First-principles data

Crystal	System	Theory	Remark	Result
amorphous Ga-Zn-O with Ga:Zn = 5:1	Ga atom (bonded to 6 O; to 5 O without the defect; 2.80 Å from the defect) at interstitial H (charge -1; as a hydroxyl; nearest metals Zn at 2.5 Å, Ga at 2.5 Å, Ga at 2.6 Å, Ga at 2.6 Å and Ga at 2.8 Å)	HSE06 on r2SCAN geometries	such values missed their lab check; a learned potential made the glass; metals trap two of the electrons	⁷¹Ga quadrupolar coupling constant C_Q 12.2 MHz
amorphous In-Ga-O with In:Ga = 1:5	Ga atom (bonded to 4 O; 3.71 Å from the defect) (the higher in coupling of 2 such) at interstitial H (charge +1; as a hydroxyl; nearest metals Ga at 2.5 Å, Ga at 2.6 Å, In at 2.8 Å, Ga at 2.8 Å and In at 2.9 Å)	r²SCAN	such values missed their lab check; a learned potential made the glass	⁷¹Ga quadrupolar coupling constant C_Q 7.9 MHz; EFG tensor asymmetry 0.59
amorphous Ga-Zn-O with Ga:Zn = 2:1	Ga atom (bonded to 4 O; 3.37 Å from the defect) at interstitial H (charge -1; as a hydroxyl; nearest metals Ga at 2.4 Å, Zn at 2.5 Å, Zn at 2.7 Å, Ga at 3.2 Å and Ga at 3.2 Å)	HSE06 on r2SCAN geometries	such values missed their lab check; a learned potential made the glass; metals trap two of the electrons	⁷¹Ga quadrupolar coupling constant C_Q 10.1 MHz
non-crystalline Ga2O3	Ga atom (bonded to 5 O; 3.91 Å from the defect) at an O vacancy (charge 0; the missing O was bonded to 4 Ga; nearest metals Ga at 2.0 Å, Ga at 2.1 Å, Ga at 2.3 Å, Ga at 2.3 Å and Ga at 3.1 Å)	HSE06 on r2SCAN geometries	such values missed their lab check; a learned potential made the glass	⁷¹Ga quadrupolar coupling constant C_Q -24.0 MHz